Calculated properties

[rev-vdW-DF2] the reaction CH3C(CH2)OH* → CH3C(CH)OH* + H* on Ru(10-11) (remark: not checked against measurements): reaction energy at infinite separation of the adsorbed species = -0.44 eV
[rev-vdW-DF2] reaction MoCp(CO)2(NO)* + O* → Mo(CO)2(NO)* + cyclo[CH(O)CHCHCHCH]* on Mo(111) (remark: this method puts whole depositions too far uphill): reaction energy at infinite separation of the adsorbed species = 1.22 eV
[RPBE//rev-vdW-DF2] hydrogen loss from adsorbed SiH2Cl2 (SiH2Cl2* → SiHCl2* + H*) on the Si/Ti-terminated C54-TiSi2(131) slab with bulk axes a < b < c (remark: not checked against measurements): reaction energy at infinite separation of the adsorbed species = -0.40 eV